Calculated properties

Compound; System; Functional; Remark; Co 2p3/2 CLS relative to the substrate component [eV]; Initial-state part of BE(Co 2p3/2) − BE(substrate Co 2p3/2) [eV]; Core-hole screening contribution to the Co 2p3/2 BE shift relative to the substrate signal [eV]
bare CoSi2(111), ending in a Si-Co-Si trilayer; "surface Co atom (bonded to 7 Si, and to Cl of the adsorbate; 0.5 Å below the adsorbate-free surface's top heavy atom) beside reacted WCl5 (split into Cl2W (on Co and Si), 2 × Cl (on Si) and Cl (on Co and Si)), coverage 0.91 per nm²"; r2SCAN ΔSCF on r2SCAN+rVV10 geometries; "its lab check passed, but had no case like this; other products may be lower"; -0.20; -0.06; -0.14